First-principles data

Crystal, Symmetry, System, Theory, Remark, Result
Cs1 P3 Zn4, P4/mmm, "substitutional selenium on the phosphorus site (8-fold site), substitution level 1/12", HSE06, doubtful: it includes the strain energy of another functional's geometry, substitution energy 0.08 eV
Cu1 O1 Y3, Cmcm, "(100) face, film thickness 7.1 Å", PBEsol, -, work function 2.92 eV
monoclinic Sr2SiO4, -, "substitutional ruthenium on the strontium site (17-fold site), substitution level 1/8", PBEsol, -, substitution energy 8.83 eV
Ta5Al3C, P-31m, "In substituting for Al, 1 in 18", r2SCAN+SOC, -, substitution energy 1.26 eV